We ran LDA on tetragonal AsLa2O2SbZn2 (space group P4mm, No. 99) (biaxially strained by +2.4% in the (001) plane) and found that its strain-induced change in total energy is 10.26 meV/atom and its ⟨σ∥⟩ (tension positive) is 3.452 GPa.
When tetragonal AsGa5Sb4 (space group I-4m2, No. 119) is calculated with PET-MAD-S 1.6 (machine-learned potential), the incompressibility is 52 GPa.
When ScCoPtAg (space group Pmmm) is calculated with HSE06 (remark: doubtful), the largest normal-mode wavenumber at the simulation cell's Brillouin-zone center is 247.6 cm⁻¹.
We ran r2SCAN+D3(BJ)-ATM+SOC on trigonal C2Ga2TaTi3 (space group P3m1, No. 156) and found that its heat of formation is -0.85 eV per atom.
When monoclinic Cd3OSeTe4Zn3 (space group Cm, No. 8) is calculated with PBEsol, the average volume per atom is 26.6 A^3/atom.
We ran HSE06 on tetragonal Ga2HgLaPd (space group I-4m2, No. 119) (remark: without LO-TO splitting) and found that its maximum zone-center phonon frequency (no LO-TO splitting) is 215 cm⁻¹.
We ran HSE06 on Ca2LaTaO6 (space group R-3) (remark: doubtful: it includes the strain energy of another functional's geometry) and found that its heat of formation is -3.23 eV per atom.
When tetragonal Cl4Fr2I2Mn (space group I4/mmm, No. 139) (biaxially strained by -1% in the (001) plane) is calculated with PBEsol, the min. optical phonon freq. at Γ (imag. as negative) is 32.64 cm⁻¹.
When monoclinic AlGaSe4Y6 (space group C2/m, No. 12) is calculated with r2SCAN (remark: without LO-TO splitting), the maximum zone-center phonon frequency (no LO-TO splitting) is 305 cm⁻¹.
When cubic C5Sn3 (space group P-43m, No. 215) is calculated with HSE06, the average volume per atom is 12.7 A^3/atom.
We ran PET-OMat-S (machine-learned potential) on rhombohedral HgSeTeZn (space group R3m, No. 160) and found that its incompressibility is 41 GPa.
When rhombohedral AlMgY4Zn2 (space group R-3m, No. 166) is calculated with r2SCAN+D3(BJ), the DOS within ~0.2 eV of EF is 0.857 states/eV per atom.
We ran LDA on orthorhombic PbSe2Sn3Te2 (space group Cmmm, No. 65) and found that its elastic Debye temperature θD is 232.6 K.
When monoclinic PdPtTa10 (space group C2/m, No. 12) is calculated with EAM (force field) (remark: doubtful: the cell and its end members may not have kept one structure), the ΔE_mix vs. Cmmm Ta5Pd and Cmmm Ta5Pt is 0.699 meV/atom.
We ran PBEsol on Pb5CdSe3Te3 (space group P3m1) and found that its average volume per atom is 29.7 A^3/atom.
We ran HSE06 on Ag2Zn2TeO6 (space group C2/m) (at 4 GPa) and found that its theoretical Eg is 2.07 eV.
We ran PBEsol on orthorhombic Cs3FH2 (space group Immm, No. 71) (biaxially strained by -0.75% in the (001) plane) and found that its strain-induced change in total energy is 0.279 meV/atom and its ⟨σ∥⟩ (tension positive) is -0.209 GPa.
When GaAl2As3 (space group C2221) is calculated with r2SCAN, the average volume per atom is 22.8 A^3/atom.
We ran LDA on tetragonal CuHfRh2 (space group P4/mmm, No. 123) and found that its DOS within ~0.2 eV of EF is 0.836 states/eV per atom and its mean Fermi velocity ⟨vF⟩ is 2.995 10⁵ m/s.
We ran PET-OMAD-S (machine-learned potential) on CaSnPbTe3 (space group Imm2) and found that its G_Hill is 21.59 GPa, its isotropic Young's modulus in the Voigt–Reuss–Hill (VRH) scheme is 54.78 GPa, its Hill-averaged Poisson ratio is 0.269, its polycrystalline P-wave velocity is 3.258 km/s, its transverse acoustic velocity vT in polycrystalline form is 1.833 km/s and its elastic Debye temperature θD is 190.8 K.
When orthorhombic BeCd3Se2Te2 (space group Cmm2, No. 35) is calculated with PBEsol, the transverse acoustic velocity vT in polycrystalline form is 1.830 km/s and the elastic Debye temperature θD is 201.9 K.
We ran HSE06 on Fr2BaSrF6 (space group Fm-3m) (-2% biaxial strain in the (111) plane) (remark: doubtful: the cell may not be fully relaxed) and found that its average volume per atom is 23.8 A^3/atom.
We ran PET-MAD-S 1.6 (machine-learned potential) on InSc3Ag2 (space group P4/mmm) and found that its incompressibility is 71 GPa.
We ran B1WC on monoclinic BrCl2HRb4 (space group P2/m, No. 10) (under uniaxial strain of -0.5% in the [100] direction) and found that its theoretical direct gap Eg,dir is 4.842 eV.
When elpasolite-type AlCs2F6Na (biaxially strained by +2% in the (001) plane) is calculated with r2SCAN (remark: without LO-TO splitting), the maximum zone-center phonon frequency (no LO-TO splitting) is 532 cm⁻¹.
We ran mBEEF on monoclinic CePd2Sb2Zr (space group C2/m, No. 12) and found that its theoretical Eg is 0.00 eV.
We ran optB88-vdW on rhombohedral Al3Bi4Ga2P (space group R3m, No. 160) (lattice parameters set to Ga2Al3PSb4 values) and found that its DOS within ~0.2 eV of EF is 0.052 states/eV per atom.
When hexagonal titanium monoselenide (TiSe) (space group P-6m2, No. 187) (lattice parameters set to TiS values) is calculated with r2SCAN, the DOS within ~0.2 eV of EF is 0.160 states/eV per atom and the mean Fermi velocity ⟨vF⟩ is 2.571 10⁵ m/s.
When monoclinic AgAuCu10 (space group C2/m, No. 12) is calculated with optB86b-vdW (remark: doubtful: it includes the strain energy of another functional's geometry), the ΔE_mix vs. Cmmm Cu5Au and Cmmm Cu5Ag is -0.559 meV/atom.
We ran r2SCAN on orthorhombic AgSSb (space group Pmn21, No. 31) and found that its incompressibility is 55 GPa.
When orthorhombic HfTa2W5 (space group Pmm2, No. 25) is calculated with PET-OMAD-S (machine-learned potential), the incompressibility is 237 GPa.
We ran SevenNet-0 (machine-learned potential) on orthorhombic CGe3Si2Sn2 (space group Amm2, No. 38) (remark: doubtful: it relaxed to a cell whose proportions differ from the given one's by over 8%) and found that its heat of formation is 0.35 eV per atom.